compound & space group & case & functional & remark & result & lab value \\
\hline
Li2CuS2 & Pmm2 & point defect S_i^{0}, 30-atom supercell & GGA-PBE & - & largest shift of a host atom 1.084 Å & - \\
Ba & Fm-3m & (111) surface, 14.3 Å film & MS2 & - & work function 2.40 eV & Ba (phase not stated): work function 2.52 eV (average over faces, photoelectric) \\
TaNbAsP(100) surface & Imm2 & 10.1 Å thick layer & GGA-PBEsol & - & density of states within about 0.2 eV of the Fermi level 0.497 states/eV per atom & - \\
CsCl-type LiPd & Pm-3m & point defect Ni_Pd, sublattice concentration 1/16 & LDA (VWN) & - & density of states within about 0.4 eV of the Fermi level 0.392 states/eV per atom & - \\
Hf5C2N3 & C2/m & point defect O_N (site 2 of 2), sublattice concentration 1/9 & GGA-PBEsol & - & density of states within about 0.4 eV of the Fermi level 0.238 states/eV per atom & - \\
rutile SnO2 & P42/mnm & point defect N_O, sublattice concentration 1/16 & GGA-PBE & - & lattice constant a 4.850 Å; lattice constant c 3.250 Å; mean distance from the doped site to its 3 nearest neighbours 2.132 Å; change in volume per atom 0.991 % & - \\
PbSiGe2(11-20) surface & R3m & 8.5 Å thick layer & RPBE & doubtful: it includes the strain energy of another functional's geometry & surface energy 0.45 J/m2 & - \\
Ga2AlNP2(11-20) surface & P3m1 & 3.6 Å thick layer & WC & doubtful: it includes the strain energy of another functional's geometry & surface energy 0.54 J/m2 & - \\
SnGeO2 & P4/nmm & point defect H_i^{0}, -0.75% biaxial (001) strain, 32-atom supercell, elemental reference states & rev-vdW-DF2 & - & formation energy 1.24 eV & - \\
GeBi2Te4 & R3m & 2D slab, 2 ML & r2SCAN+rVV10 & doubtful & electron affinity 5.33 eV & - \\
AgSbTe2 & R-3m & neutral Ag interstitial, 28-atom cell, from the pure elements & GGA-PBEsol & - & formation energy 1.13 eV & - \\
GaAlN2 & P3m1 & C substituting for N (site 6 of 6), 1 in 24 & r²SCAN & - & substitution energy 3.95 eV & - \\